Simulation summary

We ran PBEsol+U on MgZnSe2 (R-3m) and found that its me* is 0.21 m0.